Calculated properties

The reaction O-H* + GeMe4 → O-GeMe3* + CH4 (first ligand exchange) on OH-terminated α-cristobalite SiO₂(101) with 4.9 OH nm⁻² as single silanols (periodic cell with a 1.63 nm² cross section) was studied in transition-state theory on HSE06-D3(BJ)//r²SCAN+rVV10 with a ωB97M-V cluster correction (remark: r2SCAN+rVV10 missed its lab check on barriers), where its log10 of the rate of crossing the barrier in s⁻¹ (from the gas at 1 Torr, per free site, 100 °C) equals -15.9, its log10 of the rate of crossing the barrier in s⁻¹ (from the gas at 1 Torr, per free site, 200 °C) equals -12.3, its log10 of the rate of crossing the barrier in s⁻¹ (from the gas at 1 Torr, per free site, 300 °C) equals -9.9, its log10 of the rate of crossing the barrier in s⁻¹ (from the gas at 1 Torr, per free site, 400 °C) equals -8.2, its log10 of the rate constant of crossing the barrier in s⁻¹ (from the adsorbed state, 100 °C) equals -11.3 and its log10 of the rate constant of crossing the barrier in s⁻¹ (from the adsorbed state, 200 °C) equals -6.5.